Computed values

C10H5BrF6O3S in No. 2 by r2SCAN+rVV10 → mean net atomic charge of C from Bader analysis 0.42 e, mean net atomic charge of H from Bader analysis 0.09 e, mean net atomic charge of O from Bader analysis -1.30 e, mean net atomic charge of S from Bader analysis 3.27 e, mean net atomic charge of Br from Bader analysis -0.06 e, mean net atomic charge of F from Bader analysis -0.67 e